Calculated properties

| crystal | space group | case | functional | volume [A^3/atom] |
|---|---|---|---|---|
| Ag<sub>7</sub>Pb<sub>3</sub> | C2/m, No. 12 | - | PBEsol | 20.0 |
| RhPd<sub>3</sub> | Cmmm, No. 65 | - | PET-OMat-S (machine-learned potential) | 14.9 |
| Cs<sub>2</sub>LiRhF<sub>6</sub> | P-3m1, No. 164 | -2% axial strain in the [11-20] direction | PET-MAD-S 1.6 (machine-learned potential) | 17.0 |
| Sr<sub>2</sub>La<sub>2</sub>NiW<sub>2</sub>O<sub>12</sub> | R-3m, No. 166 | 20 GPa | SevenNet-0 (machine-learned potential) | 11.5 |